Pt(NO3)2 (P21/c) / r²SCAN+rVV10 / first-neighbor distance r(N–O) 1.20 Å / first-neighbor distance r(Pt–O) 1.99 Å